DFT results

orthorhombic SnMnSb2O8 (Cmmm, #65), (110) surface plane, terminated by 2 O over MnSn
functional: r²SCAN
work function: 6.28 eV

monoclinic lanthanum nickel manganite, (10-1) surface plane, terminated by O over O and O, from the bulk band edges
functional: r²SCAN+U
ionisation energy: 5.88 eV

beta-tin(II) sulfide (Cmcm, #63), (111) surface plane, terminated by SnS over SnS, from the bulk band edges
functional: HSE06
ionisation energy: 4.54 eV
observed: SnS (Pnma): ionisation energy 4.71 eV (single crystal, 300 K, XPS)

monoclinic gadolinium yttrium oxide Gd3Y13O24 (C2, #5), (001) surface plane, terminated by Gd3YO6 over YO2, from the bulk band edges
functional: r²SCAN
electron affinity: 0.45 eV

rhombohedral thallium samarium selenide TlSmSe2 (R-3m, #166), (10-110) surface plane, terminated by Se over TlSm, from the bulk band edges
functional: HSE06
remark: 4f levels left out
ionisation energy: 4.61 eV

triclinic Ba3Nb2O18P4 (P-1, #2), (010) surface plane, terminated by half a layer of BaO2 over O
functional: r²SCAN
specific surface energy: 0.58 J/m²

clinopyroxene zinc metasilicate (C2/c, #15), (110) surface plane, terminated by O over Zn, from the bulk band edges
functional: r²SCAN
electron affinity: 4.10 eV

corundum (aluminium oxide), boron in an interstitial position (B_i)
functional: r²SCAN with HSE06 band edges
remark: further charges may be stable
number of unpaired electrons (q = +3): 0.00
number of unpaired electrons (q = +2): 1
number of unpaired electrons (q = +1): 0.00